First-principles data

Calculations on MnNiRuGe (space group F-43m) with DFT (r2SCAN) yield an average net Bader charge per Mn atom of 0.74 e, an average net Bader charge per Ni atom of -0.14 e, an average net Bader charge per Ru atom of -0.69 e and an average net Bader charge per Ge atom of 0.09 e.
With DFT (r2SCAN), we obtain for Ca4InSi (space group C2/c) an average net Bader charge per Ca atom of 1.26 e, an average net Bader charge per In atom of -2.94 e and an average net Bader charge per Si atom of -2.11 e.
Calculations on Bi2Nb3S6 (space group P63/mcm) with DFT (r2SCAN) yield an average net Bader charge per Bi atom of 0.53 e, an average net Bader charge per Nb atom of 1.60 e and an average net Bader charge per S atom of -0.98 e.
With DFT (r2SCAN), we obtain for Cr4USe8 (space group R-3m) an average net Bader charge per Cr atom of 1.25 e, an average net Bader charge per U atom of 1.97 e and an average net Bader charge per Se atom of -0.87 e.
With DFT (r2SCAN), we obtain for V2Al5Ge5 (space group Cmcm) an average net Bader charge per V atom of 0.65 e, an average net Bader charge per Al atom of 1.38 e and an average net Bader charge per Ge atom of -1.64 e.
Calculations on Y4Mg (space group R-3m) with DFT (r2SCAN) yield an average net Bader charge per Y atom of 0.25 e and an average net Bader charge per Mg atom of -0.72 e.
With DFT (r2SCAN), we obtain for CaNi5Sb3 (space group Cmcm) an average net Bader charge per Ca atom of 1.44 e, an average net Bader charge per Ni atom of -0.18 e and an average net Bader charge per Sb atom of -0.18 e.
With DFT (r2SCAN), we obtain for YCoIn5 (space group P4/mmm) an average net Bader charge per Y atom of 1.47 e, an average net Bader charge per Co atom of -0.49 e and an average net Bader charge per In atom of -0.20 e.
With DFT (r2SCAN), we obtain for V2FeCo (space group P4/mmm) an average net Bader charge per V atom of 0.87 e, an average net Bader charge per Fe atom of -0.82 e and an average net Bader charge per Co atom of -0.91 e.
Calculations on BaAgP (space group P63/mmc) with r²SCAN+rVV10 yield an average net Bader charge per Ba atom of 1.34 e, an average net Bader charge per Ag atom of -0.14 e and an average net Bader charge per P atom of -1.19 e.
With DFT (r2SCAN), we obtain for Sr3Pd2 (space group R-3) an average net Bader charge per Sr atom of 1.18 e and an average net Bader charge per Pd atom of -1.74 e.
Calculations on YRh5SnP2 (space group P4/mmm) with DFT (r2SCAN) yield an average net Bader charge per Y atom of 1.85 e, an average net Bader charge per Rh atom of -0.40 e, an average net Bader charge per Sn atom of 0.83 e and an average net Bader charge per P atom of -0.33 e.
Calculations on Y2Mg3Au9 (space group C222) with DFT (r2SCAN) yield an average net Bader charge per Y atom of 1.88 e, an average net Bader charge per Mg atom of 1.60 e and an average net Bader charge per Au atom of -0.95 e.
With DFT (r2SCAN), we obtain for CePt2In7 (space group I4/mmm) an average net Bader charge per Ce atom of 1.21 e, an average net Bader charge per Pt atom of -1.35 e and an average net Bader charge per In atom of 0.21 e.
Calculations on InGaNpCl6 (space group P42nm) with r²SCAN+U yield an average net Bader charge per In atom of 0.85 e, an average net Bader charge per Ga atom of 0.79 e, an average net Bader charge per Np atom of 2.35 e and an average net Bader charge per Cl atom of -0.67 e.
With DFT (r2SCAN), we obtain for Na3CuF7 (space group Cm) an average net Bader charge per Na atom of 0.91 e, an average net Bader charge per Cu atom of 1.76 e and an average net Bader charge per F atom of -0.64 e.
With DFT (r2SCAN), we obtain for LaPdBeN (space group P4/nmm) an average net Bader charge per La atom of 1.80 e, an average net Bader charge per Pd atom of -1.33 e, an average net Bader charge per Be atom of 1.57 e and an average net Bader charge per N atom of -2.03 e.
Calculations on NaBaSeF (space group P4/nmm) with r²SCAN+rVV10 yield an average net Bader charge per Na atom of 0.80 e, an average net Bader charge per Ba atom of 1.60 e, an average net Bader charge per Se atom of -1.54 e and an average net Bader charge per F atom of -0.86 e.
With DFT (r2SCAN), we obtain for ordered In0.5Ga0.5 (space group C2/m) an average net Bader charge per In atom of 0.14 e and an average net Bader charge per Ga atom of -0.14 e.
Calculations on V6SiC4 (space group Cmcm) with DFT (r2SCAN) yield an average net Bader charge per V atom of 1.32 e, an average net Bader charge per Si atom of -1.18 e and an average net Bader charge per C atom of -1.69 e.
Calculations on Sr3BO5 (space group I4/mcm) with DFT (r2SCAN) yield an average net Bader charge per Sr atom of 1.59 e, an average net Bader charge per B atom of 2.41 e and an average net Bader charge per O atom of -1.44 e.
Calculations on La2IrZn5 (space group Cmcm) with DFT (r2SCAN) yield an average net Bader charge per La atom of 1.47 e, an average net Bader charge per Ir atom of -1.57 e and an average net Bader charge per Zn atom of -0.27 e.
Calculations on Co3Ir (space group Pmmn) with DFT (r2SCAN) yield an average net Bader charge per Co atom of 0.26 e and an average net Bader charge per Ir atom of -0.78 e.
Calculations on Li3BrCl2 (space group Fdd2) with DFT (r2SCAN) yield an average net Bader charge per Li atom of 0.90 e, an average net Bader charge per Br atom of -0.89 e and an average net Bader charge per Cl atom of -0.91 e.
Calculations on KCuCrCl6 (space group C2) with r²SCAN+U+rVV10 yield an average net Bader charge per K atom of 0.88 e, an average net Bader charge per Cu atom of 1.05 e, an average net Bader charge per Cr atom of 1.67 e and an average net Bader charge per Cl atom of -0.60 e.
With DFT (r2SCAN), we obtain for Ag5Ga3 (space group Pmm2) an average net Bader charge per Ag atom of -0.07 e and an average net Bader charge per Ga atom of 0.11 e.
With DFT (r2SCAN), we obtain for Li2ThS3 (space group C2/m) an average net Bader charge per Li atom of 0.91 e, an average net Bader charge per Th atom of 2.35 e and an average net Bader charge per S atom of -1.39 e.
With DFT (r2SCAN), we obtain for WO2(SeO3) (space group Cc) an average net Bader charge per W atom of 3.12 e, an average net Bader charge per Se atom of 2.20 e and an average net Bader charge per O atom of -1.06 e.
Calculations on Rb2HgNiF6 (space group Fm-3m) with r²SCAN+U yield an average net Bader charge per Rb atom of 0.91 e, an average net Bader charge per Hg atom of 1.32 e, an average net Bader charge per Ni atom of 1.50 e and an average net Bader charge per F atom of -0.77 e.
Calculations on Y6Zn5Ga (space group Cmmm) with DFT (r2SCAN) yield an average net Bader charge per Y atom of 1.49 e, an average net Bader charge per Zn atom of -1.43 e and an average net Bader charge per Ga atom of -1.77 e.
Calculations on AgTe2Se3 (space group Immm) with r²SCAN+rVV10 yield an average net Bader charge per Ag atom of 0.39 e, an average net Bader charge per Te atom of 0.32 e and an average net Bader charge per Se atom of -0.34 e.
Calculations on AlV2Te4 (space group Fd-3m) with r²SCAN+rVV10 yield an average net Bader charge per Al atom of 1.97 e, an average net Bader charge per V atom of 1.12 e and an average net Bader charge per Te atom of -1.05 e.